CH4 adsorbed on Si(100)-(2×1), with one F on each dimer atom, coverage 0.85 per nm², intact by r2SCAN+rVV10 → nearest nonbonded approach of adsorbate C to surface F 3.06 angstrom, largest change in C–H bond distance upon adsorption 0.005 angstrom
acetylacetone (enol) adsorbed on fluorinated rutile TiO2(110), with 5.2 terminal F and 5.2 bridging F per nm², molecularly adsorbed at 0.87 per nm² by r2SCAN+rVV10 (remark: the gap nearly closes, so it's sensitive to the cell and method; the surface is metastable, as it has a lower form) → nearest nonbonded approach of adsorbate C to surface F 2.87 angstrom